Calculations on V_O near the a-Al2O3/a-SiO2 interface (3.7 Å from interface 1 in a-Al2O3, coordinated by 3 Al) with HSE (remark: one site in one model; shallow levels aren't counted; includes a wider rearrangement of the stack; a lower structure may be missing) yield a q(EF = E_VBM), a-Al2O3 of 2 e and a thermodynamically stable charge state for EF at the a-Al2O3 CBM of 0.00 e.